Computed values

## Na2ICl3 (P63/mmc)
r2SCAN results
E_f: -1.44 eV atom⁻¹

## MgCo2S4 (Fd-3m, no. 227)
HSE06 results
theoretical energy gap: 1.93 eV

## Li2Ti2WOF14 (I4_1/a, no. 88)
HSE06 results
theoretical energy gap: 6.31 eV

## LuYTaVO8 (I-4), gap: HSE06, wavelength: 589, thickness: 500
r2SCAN results
theoretical Kane energy at the minimum direct band gap: 0.12 eV

## MnB2O4 (C2/c), double counting: following, kelvin: 600
PBEsol+DMFT at 600 K results
magnetic-ion contribution to the states at the poorer edge of the DMFT gap (0 if there is no gap or a wide band sets it): 61 %
mean long-time local moment on manganese in dynamical mean-field theory: 4.9 Bohr magnetons

## AgCeNSe (P4/nmm, no. 129)
r2SCAN results
E_f: -1.25 eV atom⁻¹

## CsPbCl3 (P-1)
r2SCAN+rVV10 results
E_f: -1.80 eV atom⁻¹

## Ti3SbH2 (P4_2/mmc, no. 131)
PBE results
crystallographic density Dx: 5.88 g/cm3
ΔE vs. competing phases: 4 meV atom⁻¹
cohesive energy (E_coh): 4.33 eV atom⁻¹
total DOS at the Fermi energy: 0.71 per eV per atom

## CaAl2S4 (I-4)
r2SCAN results
crystallographic density Dx: 2.27 g/cm3

## K2MoCl6 (C2/m, no. 12)
r2SCAN+U+rVV10 results
crystallographic density Dx: 2.75 g/cm3
ΔE vs. competing phases: -39 meV atom⁻¹

## Tl2HgGeS4 (I-42m, no. 121)
r2SCAN+rVV10 results
E_f: -0.43 eV atom⁻¹

## KCmPd6 (Fm-3m, no. 225)
r2SCAN results
theoretical energy gap: 0.00 eV

## Zr4GeSb2 (I4/mcm)
PBE results
volume: 22.9 A^3/atom

## CeHgAsN (P4/nmm)
HSE06 results
theoretical direct band gap: 0.52 eV

## Ag2CuF4 (P21/c)
PBE results
crystallographic density Dx: 5.69 g/cm3
ΔE vs. competing phases: -16 meV atom⁻¹
cohesive energy (E_coh): 3.09 eV atom⁻¹

## MoReB (P4/mbm, no. 127)
PBE results
volume: 11.9 A^3/atom

## Ba2Fe6O11 (R3, no. 146)
PBE+U results
theoretical energy gap: 1.81 eV

## LiTaWO6 (R3, no. 146)
r2SCAN results
E_f: -2.66 eV atom⁻¹

## MoO2F2 (Fmm2)
r2SCAN+rVV10 results
crystallographic density Dx: 4.37 g/cm3
ΔE vs. competing phases: -32 meV atom⁻¹
cohesive energy (E_coh): 5.15 eV atom⁻¹
observed: MoO2F2 (phase not stated): density 3.494 g/cm³ (298 K)

## MnCoAs (P4/nmm, no. 129)
r2SCAN results
crystallographic density Dx: 7.57 g/cm3
ΔE vs. competing phases: -34 meV atom⁻¹
cohesive energy (E_coh): 3.94 eV atom⁻¹
total DOS at the Fermi energy: 0.47 per eV per atom

## Ca2AgBiS4 (P2_1/m, no. 11)
HSE06 results
theoretical direct band gap: 2.32 eV

## Hf5Os3 (P6_3/mcm, no. 193)
PBE results
total magnetic moment per atom: 0.00 μB/atom

## Ni6Mn3Se4S4 (R3m, no. 160), spin-restricted
PBE results
volume: 15.4 A^3/atom

## U4C2N (R-3m, no. 166)
r2SCAN results
crystallographic density Dx: 15.00 g/cm3
cohesive energy (E_coh): 6.59 eV atom⁻¹
total DOS at the Fermi energy: 1.105 per eV per atom